At the DFT (r2SCAN) level, Sc<sub>2</sub>TiIr<sub>5</sub>B<sub>2</sub> (P4/mbm) shows a nearest-neighbour Ir–B distance of 2.22 angstrom, a nearest-neighbour Ti–Ir distance of 2.64 angstrom and a nearest-neighbour Sc–B distance of 2.68 angstrom.

At the r²SCAN+rVV10 level, AuSb<sub>4</sub>Te<sub>7</sub> (P-3m1) shows a plasma energy ħω_p of 1.89 eV, a root mean square (RMS) electron velocity on the Fermi surface of 3.88 ×10⁵ m/s, a λ × ρ<sub>0</sub> of 58.4 ×10⁻¹⁶ Ω m², a lowest plasma frequency ω<sub>p</sub> of 1.08 eV, a Drude plasma energy (maximum over directions) of 2.19 eV and a ρλ along the most favorable axis of 45.2 ×10⁻¹⁶ Ω m².

At the r²SCAN+rVV10 level, CsAsS2 (C2/c) shows a hole eff. mass (2° from c) of 1.8 mₑ, a hole effective mass at 2° from the a* axis of 11 mₑ and a hole effective mass along b of 29 mₑ.

According to r²SCAN+rVV10, IrIn3F (Cmmm) has a density of states at the Fermi level with spin-orbit coupling of 0.30 per eV per atom.

At the r²SCAN+U level, Ba<sub>2</sub>FeRhO<sub>6</sub> (Fm-3m) shows a bulk elastic modulus of 162 GPa.

According to hybrid DFT (HSE06), FrMgAuS2 (Cmme) has a calculated bandgap of 2.92 eV.

According to DFT (r2SCAN), Sc<sub>3</sub>Mn<sub>4</sub>Ge<sub>4</sub> (Immm) has a formation energy from the elements of -0.59 eV/atom.

At the hybrid DFT (HSE06) level, Ce<sub>4</sub>O<sub>3</sub>N (Pm-3m) shows a calculated bandgap of 0.00 eV.

According to DFT (r2SCAN), ScNb2Mn9 (C2/m) has a V<sub>zz</sub> at the Sc nucleus of -0.98 ×10²¹ V/m², an EFG asymmetry (Sc) of 0.48, a magnitude of C<sub>Q</sub>(Sc) of 5.23 MHz, a highest nuclear quadrupole resonance frequency of scandium of 1.09 MHz, a V<sub>zz</sub> at the Nb nucleus of -1.94 ×10²¹ V/m² and an EFG asymmetry (Nb) of 0.91.

At the DFT (r2SCAN) level, KHoSiS<sub>4</sub> (P2<sub>1</sub>) shows an atomic volume of 24.6 Å³ per atom.

According to DFT (r2SCAN), CmSiBO<sub>5</sub> (P3<sub>1</sub>) has a calculated band gap including spin-orbit coupling of 3.76 eV.

According to DFT (r2SCAN), Mo3Co2N (P4132) has a mean net atomic charge of Mo from Bader analysis of 0.73 e, a mean net atomic charge of Co from Bader analysis of -0.31 e and a mean net atomic charge of N from Bader analysis of -1.55 e.